Calculated properties

LDA predicts that rock-salt AgCl (Fm-3m) (+1% biaxial strain in the (001) plane) has a density ρ of 6.143 g/cm3, an average nearest-neighbor distance ⟨dNN⟩ of 2.649 angstrom, a shortest Cl nearest-neighbour distance of 2.649 angstrom, a largest Cl–ligand distance in the first coordination shell of 2.704 angstrom and an ε⊥ (normal to the (001) plane) of -1.059 %. In the lab, unstrained AgCl (Fm-3m) shows a density of 5.56 g/cm³ (single crystal, 293 K). HSE06@PBE predicts that cubic Rb₂S (at 1 GPa) has a computed min. direct gap of 3.619 eV. HSE06 predicts that NaSe₂NbO₇ (Cmcm) has a computed bandgap energy of 3.6 eV. MACE-MPA-0 (machine-learned potential) gives ordered Sn₀.₇₅Si₀.₂₅O₂ (P2/m) a mean atomic volume of 11 Å³ per atom. PBE+U gives NaCoZrF₇ (Cmcm) a formation enthalpy of -3.3 eV atom⁻¹. GFN1-xTB (tight binding) gives ordered Ge₀.₁₂₅Si₀.₈₇₅ (Cm) (started as Cm) a mean atomic volume of 22 Å³ per atom. PBE gives PbSiC₂ (P4̄m2) a hole effective mass (harmonic mean over directions) of 0.238 m_e. PBE gives Ba₂YTaO₆ (P4/mmm) (-1% uniaxial strain along [110]) (remark: doubtful) a hole effective mass (harmonic mean over directions) of 0.712 m_e.